Computed values

According to scattering in proportion to the density of states in r²SCAN with spin-orbit coupling, SnSeS [P2$_{1}$/m, monoclinic] (temperature: 600, doping: 20) has an n-type Seebeck coefficient S (n = 10²⁰ cm⁻³, T = 600 K, scattering rate ∝ DOS) of -190 μV K⁻¹ and a Seebeck coefficient α at 600 K for 10²⁰ cm⁻³ hole doping with relaxation time τ ∝ 1/DOS of 139 μV K⁻¹.
According to Boltzmann transport with scattering in proportion to the density of states (r²SCAN's bands fitted to HSE06's, with spin-orbit coupling), BaLi$_{4}$Sb$_{2}$ [P6$_{3}$/mmc, hexagonal] (temperature: 600, bands: hse06, doping: 20) has an n-type Seebeck coefficient S (n = 10²⁰ cm⁻³, T = 600 K, scattering rate ∝ DOS) of -180 μV K⁻¹ and a Seebeck coefficient α at 600 K for 10²⁰ cm⁻³ hole doping with relaxation time τ ∝ 1/DOS of 74 μV K⁻¹.
According to Boltzmann transport with scattering in proportion to the density of states (r²SCAN's bands fitted to HSE06's, with spin-orbit coupling), Ag$_{3}$K$_{2}$CsAs$_{2}$ [R-3m, rhombohedral] (temperature: 600, bands: hse06, doping: 20) has an n-type Seebeck coefficient S (n = 10²⁰ cm⁻³, T = 600 K, scattering rate ∝ DOS) of -24 μV K⁻¹ and a Seebeck coefficient α at 600 K for 10²⁰ cm⁻³ hole doping with relaxation time τ ∝ 1/DOS of 99 μV K⁻¹.
At the scattering in proportion to the density of states in r²SCAN with spin-orbit coupling level, LiBaP [P63/mmc] (temperature: 600, doping: 20) shows an n-type Seebeck coefficient S (n = 10²⁰ cm⁻³, T = 600 K, scattering rate ∝ DOS) of -181 μV K⁻¹ and a Seebeck coefficient α at 600 K for 10²⁰ cm⁻³ hole doping with relaxation time τ ∝ 1/DOS of 124 μV K⁻¹.
At the Boltzmann transport with scattering in proportion to the density of states (r²SCAN's bands fitted to HSE06's, with spin-orbit coupling) level, K3Au3Sb2 [R-3m] (temperature: 600, bands: hse06, doping: 20) shows an n-type Seebeck coefficient S (n = 10²⁰ cm⁻³, T = 600 K, scattering rate ∝ DOS) of -66 μV K⁻¹ and a Seebeck coefficient α at 600 K for 10²⁰ cm⁻³ hole doping with relaxation time τ ∝ 1/DOS of 78 μV K⁻¹.
At the Boltzmann transport with scattering in proportion to the density of states (r²SCAN's bands fitted to HSE06's, with spin-orbit coupling) level, CuSrSb [P6$_{3}$/mmc, hexagonal] (temperature: 600, bands: hse06, doping: 20) shows an n-type Seebeck coefficient S (n = 10²⁰ cm⁻³, T = 600 K, scattering rate ∝ DOS) of 0 μV K⁻¹ and a Seebeck coefficient α at 600 K for 10²⁰ cm⁻³ hole doping with relaxation time τ ∝ 1/DOS of 10 μV K⁻¹.
At the scattering in proportion to the density of states in r²SCAN with spin-orbit coupling level, SnKAs [P6$_{3}$mc, hexagonal] (temperature: 600, doping: 20) shows an n-type Seebeck coefficient S (n = 10²⁰ cm⁻³, T = 600 K, scattering rate ∝ DOS) of 20 μV K⁻¹ and a Seebeck coefficient α at 600 K for 10²⁰ cm⁻³ hole doping with relaxation time τ ∝ 1/DOS of 109 μV K⁻¹.
At the Boltzmann transport with scattering in proportion to the density of states (r²SCAN's bands fitted to HSE06's, with spin-orbit coupling) level, CaLi$_{4}$Sb$_{2}$ [P6$_{3}$/mmc, hexagonal] (temperature: 600, bands: hse06, doping: 20) shows an n-type Seebeck coefficient S (n = 10²⁰ cm⁻³, T = 600 K, scattering rate ∝ DOS) of -213 μV K⁻¹ and a Seebeck coefficient α at 600 K for 10²⁰ cm⁻³ hole doping with relaxation time τ ∝ 1/DOS of 58 μV K⁻¹.
According to scattering in proportion to the density of states in r²SCAN, AuKTe [Cmcm, orthorhombic] (temperature: 600, doping: 20) has an n-type Seebeck coefficient S (n = 10²⁰ cm⁻³, T = 600 K, scattering rate ∝ DOS) of -90 μV K⁻¹ and a Seebeck coefficient α at 600 K for 10²⁰ cm⁻³ hole doping with relaxation time τ ∝ 1/DOS of 190 μV K⁻¹.
At the Boltzmann transport with scattering in proportion to the density of states (r²SCAN's bands fitted to HSE06's, with spin-orbit coupling) level, AgYTe$_{2}$ [P3m1, trigonal] (temperature: 600, bands: hse06, doping: 20) shows an n-type Seebeck coefficient S (n = 10²⁰ cm⁻³, T = 600 K, scattering rate ∝ DOS) of -235 μV K⁻¹ and a Seebeck coefficient α at 600 K for 10²⁰ cm⁻³ hole doping with relaxation time τ ∝ 1/DOS of 110 μV K⁻¹.
At the scattering in proportion to the density of states in r²SCAN with spin-orbit coupling level, rhombohedral arsenic tritelluride (temperature: 600, doping: 20) shows an n-type Seebeck coefficient S (n = 10²⁰ cm⁻³, T = 600 K, scattering rate ∝ DOS) of -11 μV K⁻¹ and a Seebeck coefficient α at 600 K for 10²⁰ cm⁻³ hole doping with relaxation time τ ∝ 1/DOS of 24 μV K⁻¹.
At the scattering in proportion to the density of states in r²SCAN with spin-orbit coupling level, NdN [Fm-3m] (temperature: 600, doping: 20) shows an n-type Seebeck coefficient S (n = 10²⁰ cm⁻³, T = 600 K, scattering rate ∝ DOS) of -50 μV K⁻¹ and a Seebeck coefficient α at 600 K for 10²⁰ cm⁻³ hole doping with relaxation time τ ∝ 1/DOS of -25 μV K⁻¹.